Calculated properties

formula & symmetry & system & functional & remark & result \\
\hline
ordered GaSe$_{0.75}$S$_{0.25}$ & C2/m, monoclinic & sheet, 3 layers & HISS+SOC & - & theoretical E$_g$ 2.57 eV \\
MnIrPt$_2$ & P4/mmm, tetragonal & Mn$_\text{Ir}^{×}$, 32-atom cell, from the pure elements & r²SCAN & doubtful: the run may have ended in a false, metastable or unconverged electronic or spin state & E$_f$ -0.97 eV \\
(101) Zr$_4$NiAg surface & P4/mcc, tetragonal & 6.2 Å film & EAM (force field) & - & surface formation energy 1.60 J/m2 \\
(110) InCu$_3$O$_2$ surface & Cmce, orthorhombic & 9.2 Å film & HSEsol & - & conduction band minimum below the vacuum level 3.95 eV \\
ordered Sn$_{0.0625}$Ge$_{0.5625}$Si$_{0.375}$ & R3m, rhombohedral & Vac$_\text{Si}^{×}$ (site 4 of 6), 48-atom cell, from the pure elements & HSE & doubtful: it includes the strain energy of another functional's geometry & E$_f$ 1.72 eV \\
(010) Mn$_2$ZrWO$_8$ surface & Cmmm, orthorhombic & 10.5 Å film & GGA-PBEsol & not the ground state & ionization potential (IP) 6.02 eV \\
CoIrPt$_4$Al$_8$ & C2/m, monoclinic & - & GGA-PBEsol & - & V/N 14.8 Å³ per atom \\
(110) RuPtZnAl surface & F$\bar{4}$3m, cubic & 12.7 Å film & r²SCAN & - & electron work function 4.83 eV \\
(10$\bar{1}$0) Pt$_3$Bi$_4$Te$_2$ surface & P31m, trigonal & 18.3 Å film & HSE & - & electronic density of states near the Fermi level (within about 0.2 eV) 0.361 states/eV per atom \\
geikielite (magnesium metatitanate) & R$\bar{3}$, rhombohedral & Ru$_\text{Ti}$, 1 in 14 & GGA-PBEsol & - & ΔE$_{sub}$ 7.43 eV \\
(001) FePd$_3$Au surface & C2/c, monoclinic & 9.0 Å film & GGA-PBEsol & - & electron work function 5.12 eV \\
ScPtGaAl & - & (110) film, about 12 Å thick (on the ordered crystal's own axes), with Lu for the outermost Sc & r²SCAN & - & electron work function 3.13 eV \\